third intermediate of the water etch of GeO2, for hydrolytic cleavage of the Ge-O bond of the cluster Ge(OH)3-OGe(OH)3 in aqueous solution, 4 further explicit waters, in pure water, associative path; at this point: adduct by B3LYP-D4/C-PCM -> internuclear distance of the scissile Ge–O bond to the leaving group 2.107 Å
second transition state in the aqueous cleavage of the Ge-O bond of GeF3-OSi(OH)3 (a cluster model of a silicate of Ge) by OH⁻, 3 further explicit waters, etchant at 1 mol/L, associative path; at this point: 2 H transfers by B3LYP-D4/C-PCM -> internuclear distance of the scissile Ge–O bond to the leaving group 1.762 Å, abs(ν_imag) 793 cm-1
second transition state in the aqueous cleavage of the Ge-O bond of GeH(GeH3)2-OH (a cluster model of germanium) by OH⁻, 3 further explicit waters, etchant at 1 mol/L, associative path; at this point: Ge-O breaks and H transfer by B3LYP-D4/C-PCM -> internuclear distance of the scissile Ge–O bond to the leaving group 2.731 Å, abs(ν_imag) 852 cm-1
third transition state in the aqueous cleavage of the Ge-O bond of Ge(GeH3)(OH)2-OGeH3 (a cluster model of germanium's native oxide) by HF, 3 further explicit waters, etchant at 1 mol/L, associative path; at this point: H transfer by B3LYP-D4/C-PCM -> internuclear distance of the scissile Ge–O bond to the leaving group 1.866 Å, abs(ν_imag) 540 cm-1